First-principles data

[r2SCAN] SrKSb [P6_3/mmc], Ca incorporated on the K sublattice (CaK), 1 in 16: calculated maximum gap around the Fermi energy = 0.720 eV, calculated energy of the lowest unoccupied state relative to the highest occupied state = 0.000 eV
[r2SCAN+SOC] Ta2Co [I4/mcm], Bi substituting for Ta, 1 in 16 (remark: doubtful: it includes the strain energy of another functional's geometry): substitution energy = 2.08 eV
[r2SCAN+rVV10] Mo4S4Se3Te [Cm], neutral Te self-interstitial (Te_i), 24-atom cell: calculated energy of the lowest unoccupied state relative to the highest occupied state = 0.000 eV
[HSE06] RhTlCs2Cl6 [Fm-3m], Se incorporated on the Cl sublattice (SeCl), 1 in 24: net spin magnetic moment per cell = 1 μB, largest on-site spin moment = 0.475 μB
[vdW-DF] BaAgO2 [Cmmm]: near-Fermi-level density of states (DOS, window half-width ≈ 0.4 eV) = 0.374 states/eV per atom
[r2SCAN0] LaYO3 (lanthanum yttrium oxide) [P6/mmm], N incorporated on the O sublattice (NO), 1 in 18: calculated maximum gap around the Fermi energy = 3.787 eV, calculated energy of the lowest unoccupied state relative to the highest occupied state = 3.787 eV, net spin magnetic moment per cell = 1 μB, largest on-site spin moment = 0.788 μB
[r2SCAN+D3(BJ)-ATM] SiS2 (silicon disulfide) [P2_1/c], Ga incorporated on the Si sublattice (GaSi), 1 in 12: calculated maximum gap around the Fermi energy = 3.279 eV, calculated energy of the lowest unoccupied state relative to the highest occupied state = 0.000 eV
[PBEsol] Al5CoRh4 [P4/mmm]: unit cell dimension a = 2.950 Å, lattice parameter c = 14.68 Å
[HISS] Ga4Al3P7 [R3], As substituting for P (site 3 of 3), 1 in 21: calculated maximum gap around the Fermi energy = 2.544 eV, calculated energy of the lowest unoccupied state relative to the highest occupied state = 2.544 eV
[r2SCAN+rVV10] CdSiP2 (cadmium silicon phosphide) [I-42d], Cr incorporated on the Cd sublattice (CrCd), 1 in 10: substitution energy = 0.41 eV
[HSE06] PdMoTa2 [P4/mmm]: near-Fermi-level density of states (DOS, window half-width ≈ 0.4 eV) = 0.646 states/eV per atom
[r2SCAN] ZnZr2N [R-3m], (11-20) face, 9.8 Å film: near-Fermi-level density of states (DOS, window half-width ≈ 0.2 eV) = 0.511 states/eV per atom